First-principles data

Q: What does r2SCAN+rVV10, from the Fermi surface give for Ti$_{6}$C$_{3}$O$_{4}$ (R-3m)?
A: The direction-averaged plasma frequency is 3.75 eV.